Computed values

According to PBEsol, a freestanding sheet of HfNbSe4 has an a of 3.548 Å, a cell parameter along the b axis of 6.174 Å, a mean NN distance of 2.608 Å, a thickness excluding van der Waals radii of 3.268 Å, a shortest Nb–neighbor distance in the first coordination shell of 2.601 Å and a longest center-to-vertex distance in the Nb coordination polyhedron of 2.604 Å.